Calculated properties

1. Sn$_6$In$_3$PdAu$_2$ in Cm, no. 8, +1.5% (100) biaxial strain: PBEsol distance from gold to the furthest atom in its first coordination sphere 2.990 Å, strain along the (100) plane normal -2.157 %
2. HgZnAu$_2$Ca$_3$Sr$_3$ in Amm2, no. 38, -1.2% (001) biaxial strain: PBEsol distance from gold to the furthest atom in its first coordination sphere 3.414 Å, strain along the (001) plane normal 1.233 %
3. CuAu$_7$ in C2/m, no. 12, +2% (100) biaxial strain: PBEsol distance from gold to the furthest atom in its first coordination sphere 2.988 Å, strain along the (100) plane normal -2.421 %
4. Sn$_2$CuAu in Pnnm, no. 58, -1.5% (100) biaxial strain: PBE distance from gold to the furthest atom in its first coordination sphere 2.844 Å, strain along the (100) plane normal 1.174 %
5. Sn$_4$Cu$_3$Au in P2/m, no. 10, +0.8% (001) biaxial strain: PBE distance from gold to the furthest atom in its first coordination sphere 2.865 Å, strain along the (001) plane normal -1.066 %
6. AuIn4 in Ccce, +0.75% biaxial strain in the (001) plane: PBE distance from gold to the furthest atom in its first coordination sphere 2.914 Å, strain along the (001) plane normal -0.851 %
7. In$_2$Ag$_9$Au in Cmmm, no. 65: PBE distance from gold to the furthest atom in its first coordination sphere 2.971 Å
8. Mn2AuAl in Pmmm, +1.5% biaxial strain in the (001) plane: PBEsol distance from gold to the furthest atom in its first coordination sphere 2.844 Å, strain along the (001) plane normal -0.993 %
9. PdAuSn8 in C222, -0.75% biaxial strain in the (001) plane: PBE distance from gold to the furthest atom in its first coordination sphere 2.938 Å, strain along the (001) plane normal 0.611 %
10. In$_4$AuAg$_3$N$_4$I$_4$ in C2, no. 5, +1.2% uniaxial deformation along [010]: PBE distance from gold to the furthest atom in its first coordination sphere 2.098 Å, ⟨ε$_⊥$⟩ -0.299 %
11. AuMnZr in C2/m, no. 12, -1% (010) biaxial strain: PBEsol distance from gold to the furthest atom in its first coordination sphere 3.106 Å, strain along the (010) plane normal 1.660 %
12. Au$_3$Pd$_2$Pt$_2$Rh in P2/m, no. 10, -2% (001) biaxial strain: PBE distance from gold to the furthest atom in its first coordination sphere 2.945 Å, strain along the (001) plane normal 2.168 %
13. AuLa in Cmcm, no. 63, under an applied pressure of 1 GPa: PBEsol distance from gold to the furthest atom in its first coordination sphere 3.186 Å, volume change -1.302 %
14. Au$_3$Na$_4$ in Cmmm, no. 65, +1% (001) biaxial strain: PBEsol distance from gold to the furthest atom in its first coordination sphere 3.083 Å, strain along the (001) plane normal -0.245 %
15. AuSbV2O7 in C2, -1.5% biaxial strain in the (001) plane: PBEsol distance from gold to the furthest atom in its first coordination sphere 2.001 Å, strain along the (001) plane normal 0.835 %
16. CuAuSb in Pmm2, no. 25, -0.5% (001) biaxial strain: PBEsol distance from gold to the furthest atom in its first coordination sphere 2.956 Å, strain along the (001) plane normal 0.689 %
17. Pd3Au3Sn2 in Pmm2: r2SCAN distance from gold to the furthest atom in its first coordination sphere 3.056 Å
18. In$_3$Ag$_2$Au in Amm2, no. 38: LDA distance from gold to the furthest atom in its first coordination sphere 3.277 Å
19. AuBiH4 in Cmmm: rev-vdW-DF2 distance from gold to the furthest atom in its first coordination sphere 1.937 Å
20. SnInAu$_4$ in C2, no. 5, +0.8% (001) biaxial strain: PBEsol distance from gold to the furthest atom in its first coordination sphere 3.455 Å, strain along the (001) plane normal -1.513 %
21. BiInAu$_4$ in R3, no. 146: PBEsol (remark: doubtful) distance from gold to the furthest atom in its first coordination sphere 3.612 Å
22. Al$_3$Ga$_3$Au$_2$Ir$_2$ in Pm, no. 6, -0.8% uniaxial deformation along [001]: LDA distance from gold to the furthest atom in its first coordination sphere 3.108 Å, ⟨ε$_⊥$⟩ 0.240 %
23. AuLiO in Fddd, no. 70, under an applied pressure of 15 GPa: PBE distance from gold to the furthest atom in its first coordination sphere 2.079 Å, volume change -14.60 %
24. In$_{12}$CuAg$_2$Au in Pmm2, no. 25, +0.8% (100) biaxial strain: r2SCAN distance from gold to the furthest atom in its first coordination sphere 2.993 Å, strain along the (100) plane normal -0.755 %
25. Sn$_2$ScAuO$_6$ in Pmm2, no. 25, under an applied pressure of 2.5 GPa: PBEsol distance from gold to the furthest atom in its first coordination sphere 2.091 Å, volume change -2.515 %
26. AuSn4 in Ccce, +1.2% uniaxial strain along [001]: LDA distance from gold to the furthest atom in its first coordination sphere 2.867 Å, ⟨ε$_⊥$⟩ -0.396 %
27. Bi$_2$Sn$_4$Cu$_5$Au in Cm, no. 8, -2.25% (001) biaxial strain: r2SCAN distance from gold to the furthest atom in its first coordination sphere 2.996 Å, strain along the (001) plane normal 1.972 %
28. SnInAu in Amm2, no. 38, +1% uniaxial deformation along [001]: r2SCAN distance from gold to the furthest atom in its first coordination sphere 2.908 Å, ⟨ε$_⊥$⟩ -0.363 %
29. Au3CuSn4 in C2/m, -1% biaxial strain in the (001) plane: r2SCAN distance from gold to the furthest atom in its first coordination sphere 2.932 Å, strain along the (001) plane normal 1.209 %
30. Bi$_2$AuMg$_4$Sb$_3$ in Pm, no. 6, +1.2% uniaxial deformation along [100]: PBE distance from gold to the furthest atom in its first coordination sphere 2.762 Å, ⟨ε$_⊥$⟩ -0.332 %
31. BiInAuCo in Pmn2$_1$, no. 31: r2SCAN distance from gold to the furthest atom in its first coordination sphere 3.468 Å
32. AuBiCl4 in Cmmm, at 1.5 GPa: PBE+D3(BJ) distance from gold to the furthest atom in its first coordination sphere 2.609 Å, volume change -5.059 %